ZrIr2 (I41/amd) was studied in r2SCAN, where its ρλ along the worst axis equals 35.2 ×10⁻¹⁶ Ω m². Ni6CuB2 (Immm, No. 71) was studied in r2SCAN, where its smallest boron–boron separation d_min equals 1.84 Å, its Ni–B nearest-neighbor distance equals 2.00 Å, its Cu–B nearest-neighbor distance equals 2.30 Å and its Ni–Cu nearest-neighbor distance equals 2.32 Å.